{"compound": "amorphous SiO2 with 4.1 OH per nm²", "system": "reaction O-H* + SiH2(NEt2)2 → O-SiH(NEt2)2* + H2 (first ligand exchange), 1.45 nm² cell", "method": "transition-state theory on HSE06-D3(BJ)//r²SCAN+rVV10", "remark": "r2SCAN+rVV10 missed its lab check on barriers; one patch of a glass that a learned potential made", "log10 of the rate constant (s⁻¹) for reaction from the adsorbed state at 100 °C": -6.1, "log10 of the rate constant (s⁻¹) for reaction from the adsorbed state at 200 °C": -2.2, "log10 of the rate constant (s⁻¹) for reaction from the adsorbed state at 300 °C": 0.3, "log10 of the rate constant (s⁻¹) for reaction from the adsorbed state at 400 °C": 2.0}
{"compound": "clean Si(001)-2×1", "system": "reaction Si3H8(g) → SiH(SiH3)2* + H* (dissociative adsorption) at neighbouring atoms of two dimers in one row (bare Si and bare Si), 2.36 nm² cell", "method": "transition-state theory on r²SCAN+rVV10", "remark": "this method missed its lab check on barriers; a barrierless path may exist; a state with two lone dangling bonds may have a lower, spin-polarized form", "log10 of the rate constant in s⁻¹ from the adsorbed state at 800 °C": 10.8, "log10 of the rate constant in s⁻¹ from the adsorbed state at 1000 °C": 11.1}
{"compound": "bare silicon (001) wafer surface, 2×1 reconstructed", "system": "reaction Si2H6(g) → Si2H5* + H* (dissociative adsorption) at neighbouring atoms of two dimers in one row (bare Ge and bare Ge), 2.36 nm² cell", "method": "transition-state theory on rev-vdW-DF2//r²SCAN+rVV10", "remark": "r2SCAN+rVV10 missed its lab check on barriers; a state with two lone dangling bonds may have a lower, spin-polarized form", "log10 of the rate constant in s⁻¹ from the adsorbed state at 800 °C": 9.6, "log10 of the rate constant in s⁻¹ from the adsorbed state at 1000 °C": 10.0}